First-principles data

Ho2CN2O2 (P-3m1)
functional: r2SCAN0
maximum spin magnetic moment on a single atom: 3.964 μ_B

K2NaCrF6 (Fm-3m), (110) surface, 11.7 Å film
functional: HISS
maximum spin magnetic moment on a single atom: 2.583 μ_B

Ga₃Al₂N₄P (Cm, monoclinic), neutral vacant Ga site (Va(Ga)) (site 3 of 3), 30-site supercell
functional: DFT-HSE06
remark: doubtful: the result may have an error that comes from the set-up or the analysis
maximum spin magnetic moment on a single atom: 0.135 μ_B

huanzalaite (magnesium tungstate), Ir atom occupying a W lattice site (Ir(W)), substituted fraction x = 1/8
functional: HSEsol
remark: doubtful: differences from other cells or methods may come from unequal k-meshes, smearings or other settings
maximum spin magnetic moment on a single atom: 1.227 μ_B

Hf₂WTiO₈ (Imm2, orthorhombic)
functional: DFT-r2SCAN
maximum spin magnetic moment on a single atom: 0.843 μ_B

Mn₂Ag₂AlS₆, (010) thin film, slab thickness of about 10 Å, indexed in the ordered cell, S atoms nearest the surface replaced with Se
functional: DFT-HSE06
maximum spin magnetic moment on a single atom: 3.344 μ_B

FePd₂O₆ (P3̄1m, trigonal), isolated sheet, 3 monolayers
functional: DFT-r2SCAN
maximum spin magnetic moment on a single atom: 3.454 μ_B

Ba₂NiF₆ (P3̄m1, trigonal)
functional: WC
maximum spin magnetic moment on a single atom: 1.679 μ_B
lab value: Ba2NiF6 (tetragonal, I4/mmm): ordered moment 1.9 μB (for Ni, 4.2 K)

α-TeO2 (P41212), Re substituting for Te, 1 in 8
functional: B3LYP
remark: doubtful: the result may have an error that comes from the set-up or the analysis
maximum spin magnetic moment on a single atom: 1.676 μ_B

Li₂UBr₆ (C2/m, monoclinic)
functional: TASK
maximum spin magnetic moment on a single atom: 2.157 μ_B

CrGeO₄(100) surface (I4₁md, tetragonal), thickness t = 9.3 Å
functional: DFT-HSE06
maximum spin magnetic moment on a single atom: 2.439 μ_B

CsTiTe₂(001) surface (C2/c, monoclinic), thickness t = 8.8 Å
functional: r2SCAN+D3(BJ)
maximum spin magnetic moment on a single atom: 0.988 μ_B